Mg7Au2In (I4/mmm) by r2SCAN+rVV10 → energy of formation -0.32 eV/atom
AuAsS (Pca21) by HSE06+D3 → energy of formation -0.03 eV/atom
In3Se2 (R-3m) by rev-vdW-DF2 → energy of formation -0.40 eV/atom
HfZr4C5 (I4/mmm) by r²SCAN → energy of formation -1.02 eV/atom
RbSnS3 (P-1) by r2SCAN+rVV10 → energy of formation -0.84 eV/atom
chalcopyrite silver aluminum sulfide (I-42d) by r2SCAN+rVV10 → energy of formation -0.90 eV/atom
strontium subnitride (R-3m) by optB86b-vdW → energy of formation -0.69 eV/atom
Y6Mg5Sn (Cmmm) by r²SCAN → energy of formation -0.25 eV/atom
lacunar spinel GaV4Se8 (F-43m) by r²SCAN → energy of formation -0.92 eV/atom
MgBe2Se3 (Cmc21) by r2SCAN+rVV10 → energy of formation -1.08 eV/atom
MgCd2Se2S (Cmc2_1) by r2SCAN+rVV10 → energy of formation -1.01 eV/atom
Ta4AlC2 (Cmcm) by r²SCAN → energy of formation -0.53 eV/atom
chalcopyrite-type zinc silicon phosphide by r²SCAN → energy of formation -0.41 eV/atom; vs experiment: formation enthalpy -123.9 kJ/mol, or -0.321 eV/atom
Ag2GeTeO6 (R3) by r²SCAN → energy of formation -1.03 eV/atom
MgP4O6Cl10 (P-1) by r2SCAN+rVV10 → energy of formation -1.65 eV/atom
Hg2In5Te2 (Cmce) by r2SCAN+rVV10 → energy of formation -0.12 eV/atom
Sr3Ir (Cmcm) by r²SCAN → energy of formation -0.17 eV/atom
Li2SiS3 (Cmc21) by r²SCAN → energy of formation -1.21 eV/atom
Ba2RhAg (P6_3/mmc) by vdW-DF3-opt2 → energy of formation -0.18 eV/atom
CuGaCl4 (P-42c) by r²SCAN → energy of formation -1.11 eV/atom
BaSb2O(BO3)2 (P6_3/m) by r2SCAN+rVV10 → energy of formation -2.22 eV/atom
SrSc4O6 (Cmcm) by r²SCAN → energy of formation -3.43 eV/atom
HfTi3C4 (Cmmm) by r²SCAN → energy of formation -0.96 eV/atom
La4BiSe3 (Pmmm) by r²SCAN → energy of formation -1.99 eV/atom